First-principles data

We ran PBEsol on HSE06 geometries on a Pd_{Zr} center in monoclinic zirconia (#14) (charge -3, spin 1/2, about C1 symmetry, nucleus: Pd with 4 O at 2.09 to 2.26 Å, part of the defect and with the most spin) (remark: transition-metal guests' couplings missed their lab check; the orbital term is left out, and may be large) and found that its isotropic ¹⁰⁵Pd hyperfine coupling a is 78.8 MHz and its Pd-105 anisotropic hf coupling b (A_parallel = a_iso + 2b) is 38.9 MHz.